First-principles data

- amorphous InGaZnO4, O atom (neighbours Ga at 1.81 Å (which has 4 O), Zn at 1.96 Å (4 O), Zn at 1.96 Å (4 O); 2.81 Å from the defect) at an O vacancy (charge 0; the missing O was bonded to 1 In, 1 Ga and 2 Zn; nearest metals In at 1.7 Å, Ga at 1.7 Å, Zn at 2.4 Å, Zn at 2.8 Å and In at 3.6 Å): r2SCAN with half a core hole (remark: such values missed their lab check; a learned potential made the glass) shift of the onset of the O K-edge absorption (relative to the same atom without the defect) -0.48 eV, shift of the centroid of the O K-edge absorption (relative to the same atom without the defect) 0.42 eV